formula & symmetry & method & abs. cross section per particle volume (small sphere in water, 400–700 nm) [μm²/μm³] & abs. cross section per particle volume (small sphere in water, 700–1350 nm) [μm²/μm³] \\
\hline
Ga$_4$YCa$_2$ & Immm, #71 & r2SCAN & 19 & 6.8 \\
Ga$_8$In$_3$Ag$_3$ & Immm, #71 & r2SCAN & 6.2 & 1.7 \\
In$_3$Pd$_4$Zr$_2$ & P-3m1, #164 & r2SCAN & 13 & 6.2 \\
Ga$_3$Ni$_2$Y & P6/mmm, #191 & r2SCAN & 16 & 8.8 \\